Simulation summary

Crystal; Space group; System; Method; Result
Ti₂LiAl₃; No. 65; -; PET-OMat-S (machine-learned potential); formation energy -0.30 eV/atom
LaPtI; No. 164; -; rVV10; "hole mass (harmonic mean over directions) 0.537 m_e; shear modulus (Hill average) 11.38 GPa; Young's modulus (Hill average) 30.61 GPa; elastic constant C11 56.47 GPa; elastic constant C12 29.42 GPa"
La₂CuZnN; No. 123; -; r2SCAN; formation energy -0.59 eV/atom
KTlI₂; No. 160; -; BEEF-vdW; volume 48.1 Å³/atom
Cs4BeSb2; R-3m; -; r2SCAN; "density 3.656 g/cm³; mean distance to the nearest neighbour 3.177 Å; lattice constant a 6.467 Å; lattice constant c 29.50 Å; mean distance from the Sb site to its first shell of neighbours 2.274 Å"
VBiO₅; No. 15; -; LDA; volume 15.2 Å³/atom
Ga₄Te₃Se₃; No. 1; under 4 GPa pressure; HISS; computed smallest direct gap 2.283 eV
CsSiS₃; No. 2; -; r2SCAN; longest distance from S to its first shell of neighbours 2.398 Å
Cs₂MgGeCl₆; No. 225; -; vdW-DF3-opt2; volume 27.4 Å³/atom
In2TeSe; P4mm; -; PBEsol; phonon-limited resistivity at 300 K 34.0 μΩ cm
Zn4Hf4BiSb3; I4mm; -; PBEsol; volume 20.8 Å³/atom
Pt₃Au₆ZnHg₂; No. 35; -; PET-OMat-S (machine-learned potential); bulk modulus 125 GPa